First-principles data

PBEsol gives ordered CsRbTe<sub>0.25</sub>Se<sub>0.75</sub> (space group I4mm, tetragonal) an electron effective mass m* of 0.32 mₑ.

PBEsol+DMFT predicts that Fe substituting for Mn in MnCo2Ge (space group Fm-3m) (1 in 8) has a maximum PM-phase persistent d-shell moment of 3.416 μB and a maximum instantaneous local moment of a d shell of 3.594 μB.

DD-PBE0 predicts that a neutral P-on-Al antisite (site 3 of 6) in Al3PAs2 (space group Pm) (48-atom cell) has a calculated largest energy gap near the Fermi level of 0.920 eV and a calculated HOMO-LUMO gap of 0.756 eV.

r²SCAN predicts that Y<sub>Ba</sub> in BaPd<sub>2</sub>InAl (space group Cmme, orthorhombic) (1/6 substitution) has a substitution energy E<sub>sub</sub> of -0.4 eV.

r2SCAN+D3(BJ) predicts that Hf<sub>2</sub>SnS<sub>4</sub>Se<sub>2</sub> (space group P-3m1, trigonal) has a lattice parameter along the a axis of 3.695 Å and a cell length c of 18.07 Å.

SCAN gives V<sub>Ca</sub><sup>×</sup> in CaMgTi<sub>2</sub>O<sub>6</sub> (space group R3, rhombohedral) (supercell size: 40 atoms, reference: pure elements) (remark: doubtful: it includes the strain energy of another functional's geometry) a formation enthalpy of 10.1 eV.

r2SCAN+SOC predicts that Ta<sub>3</sub>Nb<sub>4</sub>N<sub>7</sub> (space group I4/mmm, tetragonal) has an enthalpy of formation of -1.1 eV per atom.

HSE06 predicts that the (100) surface of HfNb2TiO8 (space group Cmm2) (10.1 Å film) (remark: doubtful: it includes the strain energy of another functional's geometry) has a surface formation energy of 0.7 J/m^2.